DFT results

* CaHf(BO3)2 (R-3): DFT (r2SCAN) density 4.97 g/cm³, energy above competing phases -2 meV/atom, cohesive energy 6.98 eV/atom
* Y2Co2Al (Immm): DFT-PBEsol density 6.02 g/cm³, energy above competing phases -11 meV/atom, states at Fermi level 0.83 per eV per atom